Computed values

(001)-oriented GeTiZr surface [I4/mmm], slab thickness = 14.8 Å / HISS (remark: doubtful: it includes the strain energy of another functional's geometry) / surface energy per unit area: 1.74 J m⁻²
(100)-oriented Nb2Si2Ta surface [P4/mbm], slab thickness = 10.0 Å / DFT-PBEsol / surface energy per unit area: 2.72 J m⁻²
Zr2Ni2Sn [P42/mnm], (100) surface, 14.0 Å film / DFT-PBEsol / surface energy per unit area: 2.08 J m⁻²
(001)-oriented Hf2Pt3 surface [I4/mmm], slab thickness = 21.8 Å / DFT-PBEsol / surface energy per unit area: 2.31 J m⁻²
(100)-oriented NbPt2ScSn2 surface [Pmn21], slab thickness = 6.6 Å / DFT-PBEsol / surface energy per unit area: 1.85 J m⁻²
(001)-oriented AlCu2 surface [Cmcm], slab thickness = 8.5 Å / EAM (force field) / surface energy per unit area: 1.18 J m⁻²
Ca2MgPd2 [Immm], (100) surface, 4.3 Å film / vdW-DF-cx (remark: doubtful: it includes the strain energy of another functional's geometry) / surface energy per unit area: 1.08 J m⁻²
(100)-oriented AuCuSn3 surface [P-1], slab thickness = 7.7 Å / HSEsol (remark: doubtful: it includes the strain energy of another functional's geometry) / surface energy per unit area: 0.61 J m⁻²
(001)-oriented CoCu2 surface [I4/mmm], slab thickness = 22.0 Å / PET-OMat-S (machine-learned potential) / surface energy per unit area: 1.59 J m⁻²
ScAsSe [Pnma], (001) surface, 4.5 Å film / DFT-r2SCAN / surface energy per unit area: 0.36 J m⁻²
(100)-oriented Ge3LaPt surface [P2/m], slab thickness = 12.7 Å / DFT-r2SCAN / surface energy per unit area: 1.06 J m⁻²
Mg2YGa4 [C2/c], (001) surface, 14.4 Å film / PET-OMat-S (machine-learned potential) / surface energy per unit area: 0.80 J m⁻²
(10-10)-oriented GeSb2Zr6 surface [P-62m], slab thickness = 13.0 Å / BEEF-vdW (remark: doubtful: it includes the strain energy of another functional's geometry) / surface energy per unit area: 1.56 J m⁻²
(11-20)-oriented Ba2H2S surface [P-3m1], slab thickness = 8.9 Å / PET-OMAD-S (machine-learned potential) / surface energy per unit area: 0.51 J m⁻²
(100)-oriented Br4Cs2I2Sn surface [I4/mmm], slab thickness = 15.9 Å / DFT-PBEsol / surface energy per unit area: 0.08 J m⁻²
(010)-oriented AsB3NP surface [Cm], slab thickness = 4.4 Å / DFT-r2SCAN / surface energy per unit area: 0.90 J m⁻²
(010)-oriented CuRb2Se4Ta surface [Fddd], slab thickness = 10.4 Å / DFT-HSE06 / surface energy per unit area: 0.22 J m⁻²
(111)-oriented CrH6Sc2 surface [Fm-3m], slab thickness = 15.0 Å / HISS (remark: doubtful: it includes the strain energy of another functional's geometry) / surface energy per unit area: 1.10 J m⁻²
(110)-oriented CuNiRu2 surface [P4/mmm], slab thickness = 5.4 Å / DFT-PBEsol / surface energy per unit area: 2.77 J m⁻²
(110)-oriented Ag3CuLa4 surface [P4/mmm], slab thickness = 7.8 Å / HSE03 (remark: doubtful: it includes the strain energy of another functional's geometry) / surface energy per unit area: 0.79 J m⁻²
(11-20)-oriented LaLi2NaP2 surface [P-3m1], slab thickness = 6.4 Å / DFT-PBEsol / surface energy per unit area: 1.00 J m⁻²
(11-20)-oriented AlGe2MgY surface [P3m1], slab thickness = 6.4 Å / DFT-HSE06 (remark: doubtful: it includes the strain energy of another functional's geometry) / surface energy per unit area: 1.15 J m⁻²
(10-11)-oriented KO3Ru surface [R-3m], slab thickness = 8.9 Å / DFT-HSE06 (remark: doubtful: it includes the strain energy of another functional's geometry) / surface energy per unit area: 0.21 J m⁻²
(010)-oriented C2OTi3 surface [C2/m], slab thickness = 9.1 Å / DFT-HSE06 (remark: doubtful: it includes the strain energy of another functional's geometry) / surface energy per unit area: 2.62 J m⁻²
(11-20)-oriented magnesium nitride surface [R-3c], slab thickness = 8.1 Å / SevenNet-0 (machine-learned potential) / surface energy per unit area: 1.30 J m⁻²
(11-20)-oriented Ga2MgPt2Zn2 surface [R-3m], slab thickness = 10.8 Å / DFT-r2SCAN / surface energy per unit area: 1.17 J m⁻²
(110)-oriented RhTa8 surface [I4/mmm], slab thickness = 13.6 Å / DFT (LDA) (remark: doubtful: it includes the strain energy of another functional's geometry) / surface energy per unit area: 3.18 J m⁻²
Fe5Si [Cmmm], (010) surface, 11.8 Å film / PET-OMat-S (machine-learned potential) / surface energy per unit area: 2.75 J m⁻²
(001)-oriented CrB-type yttrium monosilicide surface, slab thickness = 11.4 Å / MACE-MPA-0 (machine-learned potential) / surface energy per unit area: 1.31 J m⁻²
NaCa3Bi2H [Immm], (100) surface, 9.2 Å film / HISS+SOC (remark: doubtful: it includes the strain energy of another functional's geometry) / surface energy per unit area: 0.81 J m⁻²
(100)-oriented GeInMg2Sr surface [I4mm], slab thickness = 4.5 Å / DFT-r2SCAN / surface energy per unit area: 0.83 J m⁻²
(110)-oriented Ge2La3Ni3 surface [Cmcm], slab thickness = 7.8 Å / r2SCAN+rVV10 / surface energy per unit area: 1.28 J m⁻²